| Crystal | Space group | Case | Theory | Remark | Result |
|---|---|---|---|---|---|
| wolframite-type ScNbO<sub>4</sub> | - | H interstitial defect (H<sub>i</sub>), growth conditions most conducive to defect formation | r2SCAN with HSE06 band edges | further charges may be stable | defect formation energy ΔH<sub>D</sub>,q (q = +1, E<sub>F</sub> = E<sub>V</sub>) -2.46 eV; defect formation energy ΔH<sub>D</sub>,q (q = 0, E<sub>F</sub> = E<sub>V</sub>) 1.90 eV |
| minrecordite (CaZn(CO<sub>3</sub>)<sub>2</sub>) | - | (0001)-oriented surface, top layer half a layer of Zn, then CO<sub>3</sub> | r²SCAN | - | surface energy σ 0.74 J/m^2 |
| (01-18)-oriented CuPt-type In<sub>0.5</sub>Ga<sub>0.5</sub>As surface | - | top layer As, then InGaAs, from the bulk band edges | HSE06 | - | EA 4.68 eV |
| Ca2Mg2GeSi | P4mm | N on Si's site, in the growth that favours it most | r2SCAN with HSE06 band edges | - | formation energy (E<sub>F</sub> = E<sub>g</sub>/2) 1.79 eV |
| PtP<sub>2</sub>S<sub>6</sub> | C2, no. 5 | Br substituting for S (BrS), 4c site (0.24, -0.0, 0.76), most favorable growth conditions for this defect | r2SCAN+rVV10 with HSE06 band edges | - | defect formation energy ΔH<sub>D</sub>,q (q = +1, E<sub>F</sub> = E<sub>V</sub>) 0.68 eV; defect formation energy ΔH<sub>D</sub>,q (q = 0, E<sub>F</sub> = E<sub>V</sub>) 1.64 eV; defect formation energy ΔH<sub>D</sub>,q (q = -1, E<sub>F</sub> = E<sub>V</sub>) 3.41 eV |
| (0001)-oriented ordered In<sub>0.5</sub>Al<sub>0.5</sub>WO<sub>4</sub> surface | P-3m1, no. 164 | top layer half a layer of In, then O, from the bulk band edges | r2SCAN+U | - | IP 6.58 eV |
| Ba4PdP | P2/m | - | r2SCAN+rVV10 | - | exfoliation energy 35.4 meV/Å^2; exfoliation energy per atom 217 meV atom⁻¹; exfoliation energy for a more favorable stacking order 36.0 meV/Å^2; Fermi-level DOS of the isolated layer 0.90 per eV per atom; monolayer work function 2.70 eV |
| Ba2AgSi3 | Fddd | B on Si's site, site 16f at 0.12 0.47 0.12, in the growth that favours it most | r2SCAN with HSE06 band edges | further charges may be stable | formation energy (E<sub>F</sub> = E<sub>g</sub>/2) 1.55 eV |
| 4H-SiC | - | Li substituting for Si (LiSi), site at 0 0 0, multiplicity 2, Wyckoff letter a | r2SCAN with HSE06 band edges | further charges may be stable | 0–0 transition energy for hole capture starting from charge state -2 1.76 eV; E<sub>rel</sub> (h⁺ capture at q = -2) 0.23 eV; average phonon energy ⟨ħω⟩ for hole trapping at a defect of charge -2 75 meV; lower bound on the electron–phonon coupling strength (Huang–Rhys S) for hole capture at defect charge -2 3.1; classical barrier ΔE<sub>b</sub> for non-radiative hole capture in the -2 charge state 2.52 eV; PL peak position for radiative hole capture by the -2 charge state 1.53 eV |
| Sr<sub>x</sub>Ca<sub>1−x</sub>Ta<sub>2</sub>O<sub>6</sub> (x = 0.667) | Pnma, no. 62 | randomly mixed alloy | r²SCAN | - | average volume per atom 12.9 Å^3/atom |
| BiScTe<sub>3</sub> | R3m, no. 160 | Bi antisite on the Te site (BiTe), site at 0 0 0.39, multiplicity 3, Wyckoff letter a | r2SCAN+rVV10 with HSE06 band edges | - | (0/-1) defect level above the top of the valence band 0.01 eV; (0/-1) defect level below the bottom of the conduction band 1.28 eV |
| CdTe | - | migration of the B interstitial, charge state +1 | RPA+ on HSE06's orbitals | this method missed its lab check | activation energy for 3D migration 0.62 eV |